DFT results

RuSrTeO6 in P-31c, No. 163 / MACE-MPA-0+D3(BJ) (machine-learned potential) / transverse speed of sound in a polycrystal: 2.688 km/s / elastic Debye temperature: 366.9 K
Al4CoIr2 in P4/mmm, No. 123, on the lattice of Cu2CoAl4 / r2SCAN / transverse speed of sound in a polycrystal: 2.851 km/s / elastic Debye temperature: 399.5 K
ScCsSe2 in C2/c, No. 15 / r2SCAN / transverse speed of sound in a polycrystal: 1.250 km/s / elastic Debye temperature: 122.3 K
V2SrO4 in Cmcm, No. 63 / PBEsol / transverse speed of sound in a polycrystal: 4.014 km/s / elastic Debye temperature: 595.8 K
CuTa in P2_1/m, No. 11, on the lattice of TaRh / r2SCAN / transverse speed of sound in a polycrystal: 1.738 km/s / elastic Debye temperature: 232.6 K
VMn3Ag3Te8 in R-3m, No. 166 / PBEsol / transverse speed of sound in a polycrystal: 1.613 km/s / elastic Debye temperature: 187.1 K
PbCd3Se2S2 in P1, P1 order with 68% unlike pairs / SevenNet-l3i5 (machine-learned potential) / transverse speed of sound in a polycrystal: 1.218 km/s / elastic Debye temperature: 132.5 K
Pb4SSeTe2 in Fmmm, No. 69 / PET-OMAD-S (machine-learned potential) / transverse speed of sound in a polycrystal: 1.636 km/s / elastic Debye temperature: 174.5 K
Al6NP4As in P3m1, No. 156 / BEEF-vdW / transverse speed of sound in a polycrystal: 3.438 km/s / elastic Debye temperature: 426.7 K
BiSnCsBr6 in P-31m, No. 162 / PET-OMAD-S+D3(BJ) (machine-learned potential) / transverse speed of sound in a polycrystal: 0.618 km/s / elastic Debye temperature: 63.16 K
WTa3As4 in Cm, No. 8 / MACE-MPA-0 (machine-learned potential) / transverse speed of sound in a polycrystal: 2.499 km/s / elastic Debye temperature: 322.8 K
Al2La2SrGe4 in P-1, No. 2, P-1 order / PET-MAD-S 1.6 (machine-learned potential) / transverse speed of sound in a polycrystal: 2.342 km/s / elastic Debye temperature: 271.4 K
orthorhombic InS / PBEsol / transverse speed of sound in a polycrystal: 1.940 km/s / elastic Debye temperature: 225.0 K
InCsSe2 in C2/c, No. 15 / r2SCAN / transverse speed of sound in a polycrystal: 1.117 km/s / elastic Debye temperature: 110.0 K
Al5BNP3As2 in Pm, No. 6 / r2SCAN / transverse speed of sound in a polycrystal: 4.287 km/s / elastic Debye temperature: 543.9 K
Be2Ge2P3Sb in C2, No. 5 / r2SCAN / transverse speed of sound in a polycrystal: 3.878 km/s / elastic Debye temperature: 475.6 K
Zn3HgS2Se2 in Pmm2, No. 25 / PBEsol / transverse speed of sound in a polycrystal: 2.106 km/s / elastic Debye temperature: 250.2 K
MnNi3La2Si4 in P-4m2, No. 115 / r2SCAN / transverse speed of sound in a polycrystal: 3.221 km/s / elastic Debye temperature: 417.8 K
Li2InGaSe2Te2 in Aem2 / PET-OMAD-S+D3(BJ) (machine-learned potential) / transverse speed of sound in a polycrystal: 1.512 km/s / elastic Debye temperature: 170.2 K
GaNbMnC in P-6m2, No. 187 / PBEsol / transverse speed of sound in a polycrystal: 3.479 km/s / elastic Debye temperature: 498.7 K
Mo5Mn4Ti in P4/mmm, No. 123 / r2SCAN (remark: doubtful) / transverse speed of sound in a polycrystal: 2.357 km/s / elastic Debye temperature: 324.1 K
AgPdRhZr in Pmmm, No. 47 / r2SCAN / transverse speed of sound in a polycrystal: 2.783 km/s / elastic Debye temperature: 365.2 K
In3MgEu4 in R-3m, No. 166 / PBEsol / transverse speed of sound in a polycrystal: 1.653 km/s / elastic Debye temperature: 178.2 K
Cd3Ir4Fe in P4/mmm, No. 123 / HSE06 / transverse speed of sound in a polycrystal: 2.184 km/s / elastic Debye temperature: 291.1 K